Simulation summary

crystal & symmetry & system & functional & result & experiment \\
\hline
ordered In$_{0.5}$Al$_{0.5}$P & Pmn2$_{1}$ & - & PET-OMAD-S (machine-learned potential) & mean lattice thermal conductivity at 300 K 24.96 W/(m K); mean lattice thermal conductivity at 300 K with a single isotope of each element 25.03 W/(m K) & - \\
CdAs2 & I4122 & -1% biaxial strain in the (001) plane & PET-MAD-S 1.6 (machine-learned potential) & mean lattice thermal conductivity at 300 K 3.373 W/(m K); lattice thermal conductivity across the c axis at 300 K 2.635 W/(m K); lattice thermal conductivity along the c axis at 300 K 4.849 W/(m K); mean lattice thermal conductivity at 300 K with a single isotope of each element 3.395 W/(m K) & - \\
Al$_{2}$BP$_{3}$ & P3m1 & under 3 GPa & PET-OMat-S (machine-learned potential) & mean lattice thermal conductivity at 300 K 34.23 W/(m K); lattice thermal conductivity across the c axis at 300 K 35.17 W/(m K); lattice thermal conductivity along the c axis at 300 K 32.34 W/(m K); mean lattice thermal conductivity at 300 K with a single isotope of each element 34.37 W/(m K) & - \\
SrMgO$_{2}$ & R$\bar{3}$m & - & PET-OMat-S (machine-learned potential) & mean lattice thermal conductivity at 300 K 3.683 W/(m K); lattice thermal conductivity across the c axis at 300 K 3.310 W/(m K); lattice thermal conductivity along the c axis at 300 K 4.428 W/(m K); mean lattice thermal conductivity at 300 K with a single isotope of each element 3.692 W/(m K) & - \\
Sn2S3Se & Ima2 & -1% biaxial strain in the (001) plane & PET-MAD-S 1.6 (machine-learned potential) & mean lattice thermal conductivity at 300 K 5.353 W/(m K); mean lattice thermal conductivity at 300 K with a single isotope of each element 5.447 W/(m K) & - \\
CaS & R3m & - & PET-MAD-S 1.6 (machine-learned potential) & mean lattice thermal conductivity at 300 K 11.34 W/(m K); lattice thermal conductivity across the c axis at 300 K 11.62 W/(m K); lattice thermal conductivity along the c axis at 300 K 10.77 W/(m K); mean lattice thermal conductivity at 300 K with a single isotope of each element 11.81 W/(m K) & - \\
tetragonal lanthanum vanadate & - & uniaxially strained by +2% along [001] & PET-OMAD-S+D3(BJ) (machine-learned potential) & mean lattice thermal conductivity at 300 K 2.995 W/(m K); lattice thermal conductivity across the c axis at 300 K 2.496 W/(m K); lattice thermal conductivity along the c axis at 300 K 3.995 W/(m K); mean lattice thermal conductivity at 300 K with a single isotope of each element 2.998 W/(m K) & - \\
boron nitride & F$\bar{4}$3m & - & PET-MAD-S 1.6 (machine-learned potential) & mean lattice thermal conductivity at 300 K 864.6 W/(m K); mean lattice thermal conductivity at 300 K with a single isotope of each element 1723 W/(m K) & thermal conductivity = 760 W/(m K) (cubic, 300 K) \\